Formula & Case & Method & Remark & Result \\
\hline
hydroxylated monoclinic HfO2(-111), with 2.3 terminal OH and 2.3 bridging OH per nm² & reaction O-H* + O-Zr(C5H5)(NMe2)2* → (O)2Zr(C5H5)(NMe2)* + HNMe2 (later ligand exchange; following O-H* + ZrCp(NMe2)3 → O-Zr(C5H5)(NMe2)2* + HNMe2; the grafted Zr is bonded to two O of the surface), 1.31 nm² cell & r2SCAN+rVV10 & - & R(H-N) in the transition-state geometry, new bond 1.37 Å; transition-state interatomic distance of the O–H bond broken in the reaction 1.17 Å; transition-state interatomic distance of the Hf–N bond broken in the reaction 3.60 Å; transition-state interatomic distance of the Zr–N bond broken in the reaction 2.25 Å; lower bound on the magnitude of the imaginary frequency at the transition state 698 cm^-1 \\
O$_2$ on amorphous Si$_3$N$_4$ with fluorine at 4.3 per nm² and NH at 4.3 per nm² & coverage 0.86 per nm², reacted: split into O (on N) and O (on Si), 1 O-O bond opened & r2SCAN+rVV10 & not checked against measurements; one small patch, and a learned potential made the glass; the surface is metastable, as it has a lower form; other products may be lower & adsorption energy with surface reaction, referenced to the gas-phase molecule (exothermic negative) -0.25 eV \\
a-In–Ga–Zn–O with cation ratio In:Ga:Zn = 1:4:1 & O atom (bonded to 1 Ga and 2 Zn; 2.79 Å from the defect) at an O vacancy holding one H (charge +1; as H on metal; the missing O was bonded to 1 In, 1 Ga and 1 Zn; nearest metals Ga at 2.1 Å, Zn at 2.1 Å, In at 2.7 Å, Ga at 2.7 Å and Zn at 3.1 Å) & LAK on r2SCAN geometries & such values missed their lab check; a learned potential made the glass & ¹⁷O quadrupole coupling C_Q (eQV_zz/h) 3.05 MHz \\
aqueous oxidation of the Si-Si bond of Si(NH2)3-SiH3 (a cluster model of silicon-rich nitride) by peracetic acid & multistep oxidation in 1 M etchant with 3 extra explicit solvent waters & LC-ωPBE-D3(BJ)/SMD//B3LYP-D4 & this method missed its lab check; the change with temperature is unreliable & base-10 logarithm of the per-bond Eyring rate in s⁻¹ at 80 °C and an etchant concentration of 1 mol L⁻¹ 6.3 \\
amorphous In-Ga oxide (In:Ga = 1:1) & metal atom (of those within 4 Å) whose 1s level changes most at interstitial H (charge +1) & r2SCAN ΔSCF & not checked against measurements; a learned potential made the glass; without the cell's charged background, about 0.2 eV higher per unit of positive charge; some sites include a lasting rearrangement of the glass & minimum In 3d core-level shift (CLS) across 19 In sites, referenced to the mean In binding energy in the defect-free film -0.32 eV; highest indium 3d binding-energy shift among the 19 sites occupied by indium, with that element's mean in the defect-free film taken as zero 0.73 eV; mean In 3d core-level binding-energy shift over the 13 sites bonded to 5 O (relative to the In mean in the defect-free film) 0.37 eV; mean In 3d core-level binding-energy shift over the 5 sites bonded to 6 O (relative to the In mean in the defect-free film) 0.13 eV \\
second transition state in the aqueous oxidation of the Ge-Si bond of Ge(SiH3)2(OH)-SiH3 (a cluster model of SiGe) by H2O2 with NH3 & 3 further explicit waters, etchant at 1 mol/L, its parts already together, multistep oxidation; at this point: Ge-O forms, Ge-Si breaks and O-O breaks & ωB97M-V/SMD//B3LYP-D4 & - & WBI of the Ge–Si bond to the leaving group 0.50; IAO net charge q(Ge) of the central atom 0.17 e; IAO charge on the leaving Si 0.80 e; Ge-O WBO (bond being formed) 0.12 \\
the reaction Ir(CH2CHCH2)(CO)3* → Ir(CO)3* + CH2CHCH2* on Ir(111) precovered with 5.6 CO per nm² & 1.61 nm² cell & rev-vdW-DF2 & this method missed its lab check on clean surfaces' barriers; a bond is so stretched that an adsorbate may be little more than its pieces; a ligand is bound by another atom than usual; an adsorbed state may be short-lived; the barrier may be far too high, as the path may not begin at the reactant's lowest pose & transition-state energy relative to the adsorbed reactant 1.18 eV \\
adsorbate-free Mo(110) surface & ordered monolayer of the carboxylic acid C12H25NO2 (R-COOH → RCOO* + ½ H2, R = 11-aminoundecyl), 4.77 molecules/nm², 1 per cell & rev-vdW-DF2 & this kind of calculation missed its lab check; a carboxylate has bent over, and binds through its carbon too & height of the monolayer's topmost atom above that of the uncoated surface, excluding hydrogen atoms 14.3 Å \\
monoclinic Ga$_2$O$_3$ & Zn–H complex (Zn$_{\mathrm{Ga}}$–H$_{\mathrm{i}}$), Ga sublattice position coordinated by 4 O atoms, mean separation 1.84 Å, total spin magnetization 1 μB (charge state +1), 0 μB (charge state 0) & HISS & - & mass-weighted structural difference ΔQ = (Σ m$_i$ ΔR_i²)^½ between charge states +1 and 0 2.81 amu^½ Å; largest atomic displacement between the +1 and 0 charge states 0.18 Å \\
pristine α-Al$_2$O$_3$(0001) & band of the symmetric C-H stretch of CH3 bonded to Si (2 modes per cell) at the reacting site after the step SiMe3Cl → SiMe3* + Cl*, 1.4 nm² supercell & r2SCAN+rVV10 & such values missed their lab check in r2SCAN+rVV10; other bonds also changed, which the equation doesn't show; the product may have lower forms & intensity-weighted band center in the harmonic approximation 3012 cm^-1; 0→1 transition wavenumber (Morse oscillator estimate) 2883 cm^-1; ν̃_harm with H replaced by ²H 2165 cm^-1 \\
hydroxylated α-cristobalite SiO$_2$(101) (single silanols, 4.9 OH/nm²) & Br atom (bonded to In; accepting an H bond from O; one of 3 alike) of intact adsorbed InBr3, surface coverage 0.61 nm⁻² & r2SCAN on r2SCAN+rVV10 geometries & - & ground-state Bader charge of Br -0.52 e; Bader charge on core-ionised Br, counting the hole's positive charge 0.16 e; increase in the adsorbate's Bader electron population with the core hole (an overestimate of the charge transfer) 0.09; difference between the highest and lowest initial-state Br 3d5/2 shifts of like atoms 0.30 eV \\
Ni(111) carrying one adatom & reaction Ni* + HCOOH(g) → Ni(HCOO)(g) + 0.5 H2(g) at the added Ni atom (originally bonded to 3 Ni), surface unit cell of 1.30 nm² & r2SCAN+rVV10 & not checked against measurements & overall reaction energy per removed atom 2.03 eV \\
the gas-phase ligand exchange Si(CH3)3(OCH3) + Al(CH3)3 → Si(CH3)4 + Al(CH3O)(CH3)2 & - & PW6B95-D3(BJ)//ωB97X-D3(BJ) & not checked against measurements & enthalpy of activation at 298 K (singlet pathway, from separated reactants) 41.1 kJ/mol \\
the reaction CHCCHCC* → CHCC* + CHC* on Al/Ir-terminated IrAl(110) precovered with 15.6 Al per nm² & 1.02 nm² cell & harmonic transition-state theory on rev-vdW-DF2 & this method missed its lab check on clean surfaces' barriers; the surface itself rearranges; the barrier may be too high, as the path starts above the reactants' lowest state; the products may have a lower form, or attract & log10 of the backward rate constant in site⁻¹ s⁻¹ at 300 °C and unit coverages 7.4 \\
wurtzite GaN & Cd–Si complex (Cd$_{\mathrm{Ga}}$–Si$_{\mathrm{Ga}}$), charge 0, C1 symmetry, local vibrational mode: the 7th highest of 10 found about its light atoms, mostly of atoms other than the defect's Si, in a phonon gap & r²SCAN & its lab check passed, but had no case like this; the defect has a further local mode, which wasn't calculated & harmonic frequency 499 cm^-1; harmonic vibrational frequency with one ¹⁴N atom 1.73 Å from the defect's Si replaced by ¹⁵N 489 cm^-1 \\
IrAl(110)/w-ZnO(0001)/IrAl(110) heterostructure under short-circuit boundary conditions & 8-cation-plane slab, IrAl in the CsCl structure epitaxially strained to the slab, atomically abrupt contacts, no domain walls & PBEsol on r2SCAN+rVV10 geometries & not checked against measurements; the electrode is strained by up to 6.5%; an electrode reconstructed; a band edge is near the Fermi level in r2SCAN+rVV10, so carriers may spill into the film & out-of-plane internal field E$_{int}$ in the film (positive if parallel to the polarization) 1.7 MV/cm \\
CaF2(111) & ligand transfer F* + Sn(acac)2 → acac* + SnF(acac), which hands acac to a top Ca atom (originally bonded to 7 F), 1.52 nm² cell & r2SCAN+rVV10 & - & zero-point energy correction to the activation barrier, relative to the adsorbed state 0.00 eV; zero-point correction to the apparent activation barrier, measured from the separated reactants 0.00 eV; ΔZPE_ads (before reaction) 0 eV; zero-point vibrational energy correction to the overall reaction energy, separated reactants to separated products -0.01 eV \\
a-In–Ga–Zn–O with cation ratio In:Ga:Zn = 2:3:1 & H atom (of a hydroxyl; nearest O at 1.001 and 1.66 Å; its O has Zn at 2.18 Å (which has 6 O), In at 2.20 Å (3 O), In at 2.28 Å (6 O)) at interstitial H (charge -1; as a hydroxyl; nearest metals Zn at 2.2 Å, In at 2.4 Å, In at 2.6 Å, In at 2.8 Å and Ga at 3.3 Å) & HSE06 on r2SCAN geometries & such values missed their lab check, which had only other elements; a learned potential made the glass; metals trap two of the electrons, and in HSE06 such forms are almost never as stable as charge +1 & C_Q (e²qQ/h) of ²H 0.195 MHz; EFG asymmetry parameter η 0.08 \\
TiN(111) with a mixed O/OH termination (O:OH = 2:1) filling all sites of the next N layer & In atom (in C2H6In; bonded to 2 C, and to 2 O of the surface) of the adsorbed product of the step O-H* + InMe3 → O-InMe2* + CH4, surface coverage 1.08 nm⁻² & r2SCAN on r2SCAN+rVV10 geometries & an idealized termination; the product may have lower forms & ground-state Bader charge of In 1.41 e; Bader charge on core-ionised In, counting the hole's positive charge 1.69 e; increase in the adsorbate's Bader electron population with the core hole (an overestimate of the charge transfer) 0.57 \\
zincblende SiC & Mo substitutional on Si, 3C polytype, charge +1, spin 1/2, about D2d symmetry, nucleus: Si with 4 C at 1.88 to 1.89 Å, 6.18 Å from the atom with the most spin, mean of 8 alike & HSE & the isotropic part lacks core polarization & ²⁹Si A-tensor principal component of least magnitude -1.46 MHz; ²⁹Si principal hyperfine coupling constant (intermediate in magnitude) -1.47 MHz; ²⁹Si A-tensor eigenvalue of greatest magnitude -1.86 MHz \\
the reaction Ta(N(CH3)2)5(NH)* → Ta(HN(CH3)2)(N(CH3)2)4N* on N-terminated ε-TaN(10-11) & - & harmonic transition-state theory on r2SCAN+rVV10//rev-vdW-DF2 & the same calculation in rev-vdW-DF2 missed its lab check on barriers; only an estimate, as no saddle converged & log10 k$_f$(200 °C) in s⁻¹ 1.4; log10 k$_f$(300 °C) in s⁻¹ 3.7; log10 k$_f$(400 °C) in s⁻¹ 5.3; log10 of the reverse rate constant in s⁻¹ at 300 °C 2.8 \\
monoclinic ZrO$_2$ & As substitutional on O, O sublattice position coordinated by 4 Zr atoms, mean separation 2.21 Å, total spin magnetization 1 μB (charge state +4), 0 μB (charge state +3) & HISS & it has rearranged away from the named sites; one charge is never the lowest (negative U); this method missed its lab check & transition level (4+/3+) above E$_v$ 2.14 eV; transition level (4+/3+) below E$_c$ 4.00 eV \\
amorphous Ga-Zn oxide (Ga:Zn = 1:2) & O atom (bonded to 1 Ga and 3 Zn at 1.85 to 2.13 Å), defect-free, quenched sample 5 & r²SCAN & such values missed their lab check; a learned potential made the glass; the sign means little, as η is near 1 & ¹⁷O quadrupole coupling C_Q (eQV_zz/h) 2.74 MHz; EFG asymmetry parameter η 0.97 \\
Ce-doped MgZnO$_2$ (Pmc2₁), 6.25% Ce_Zn, 1.3×10²¹ cm⁻³ & atomically ordered alloy, neutral dopants on a regular lattice, r2SCAN cell of the dopant-free crystal, SOC off & TASK on r2SCAN geometries & not checked against measurements; the mass is rough, as the band is strongly mixed & zone-folding-corrected Fermi velocity ratio v$_F$(doped)/v$_F$(undoped band) 0.84 \\